{"formula": "Ag2CdSnSeS3", "sg": "Cm", "case": "Se-site N", "xc": "r2SCAN+rVV10 with HSE06 band edges", "(0/-1) level relative to the valence band maximum [eV]": 0.67, "(0/-1) level's depth below the conduction band minimum [eV]": 0.46}
{"formula": "monoclinic Cu2SiS3", "sg": "Cc", "case": "interstitial Cu, in the growth that favours it most", "xc": "r2SCAN with HSE06 band edges", "E_f(q = +1, E_F = E_VBM) [eV]": 0.56, "E_f(q = 0, E_F = E_VBM) [eV]": 2.45, "E_f(q = -1, E_F = E_VBM) [eV]": 4.08}
{"formula": "half-Heusler LiAlGe", "case": "Al-on-Ge antisite defect, under the most favorable growth conditions for the defect", "xc": "r2SCAN with HSE06 band edges", "E_form (E_F at midgap) [eV]": 0.75}
{"formula": "MgZrIrIn", "sg": "F-43m", "case": "In-site Ga, under the most favorable growth conditions for the defect", "xc": "r2SCAN with HSE06 band edges", "E_form (E_F at midgap) [eV]": 0.15}
{"formula": "Zn2SnSiP4", "sg": "I-4", "case": "(101) slab, top layer Zn, then P", "xc": "DFT-r2SCAN", "electron work function [eV]": 5.06}
{"formula": "BaFe4O7", "sg": "P63/m", "case": "(10-11) surface, ending in half a plane of O over Ba (out of BaO2), 2 O (out of BaO2), Fe, Fe, O, half a plane of O and Fe", "xc": "r2SCAN+U", "height of occupied surface states above the valence-band maximum (VBM) [eV]": 0.45, "E_CBM − E_SS (lowest unoccupied surface state) [eV]": 0.50, "scalar surface stress ½ Tr f (positive if tensile) [N/m]": 0.3}
{"formula": "Ba3W2O9", "sg": "R-3c", "case": "W-site Ta", "xc": "DFT-HSE06", "remark": "further charges may be stable", "(+1/0) level relative to the valence band maximum [eV]": 0.56, "(+1/0) level's depth below the conduction band minimum [eV]": 4.45, "(0/-1) level relative to the valence band maximum [eV]": 0.95, "(0/-1) level's depth below the conduction band minimum [eV]": 4.06}
{"formula": "SrLaPt2", "sg": "Amm2", "case": "(001) slab, top layer La, then Pt and, on the other side, top layer Sr, then Pt", "xc": "DFT-r2SCAN", "average surface formation energy [J m⁻²]": 0.61, "mean tensile surface stress averaged over in-plane directions [N/m]": 1.2}